At the r2SCAN+rVV10 level, YSbBr6 (C2) shows a 4d-projected electron count per Y site in the occupied bands of 1.7, a 5s-projected electron count per Sb site in the occupied bands of 2.0, a VBM-referenced center of mass of the occupied Sb 5s partial DOS of -7.42 eV, a 5p-projected electron count per Sb site in the occupied bands of 2.1, a 4p-projected electron count per Br site in the occupied bands of 5.3 and a VBM-referenced center of mass of the occupied Br 4p partial DOS of -2.00 eV.
According to r2SCAN+rVV10, Ag3Au2Br8 (P-1) has a volume per atom of 26.7 Å³/atom.
According to r2SCAN+rVV10, Rb4ZnBi2 (R-3m) has a mean Rb Bader volume of 36.0 Å3, a mean Zn Bader volume of 33.0 Å3 and a mean Bi Bader volume of 72.8 Å3.
At the r2SCAN meta-GGA level, Cs4Mg3H10 (Cmce) shows a ΔHf of -0.35 eV atom⁻¹.
At the r2SCAN+U level, Mn8O13F3 (P1) shows a dNN(Mn–O) of 1.82 Å and a dNN(Mn–F) of 1.95 Å.
At the r2SCAN+rVV10 level, C16H15CdClN2O2S (P-1) shows a formation energy relative to the convex hull of 221 meV atom⁻¹, a cohesive energy Ec of 4.90 eV atom⁻¹ and a mass per unit volume of 1.82 g/cc.
At the r2SCAN meta-GGA level, Ag2GaAl (R3m) shows an ε″ (interband, 3 eV) of 9.1 and an ε″ (interband, 5 eV) of 2.9.
According to r2SCAN+rVV10, C6H7N5O4S (P-1) has a 2p-projected electron count per N site in the occupied bands of 3.3, a VBM-referenced center of mass of the occupied N 2p partial DOS of -4.59 eV, a 3p-projected electron count per S site in the occupied bands of 1.3 and a VBM-referenced center of mass of the occupied S 3p partial DOS of -5.92 eV.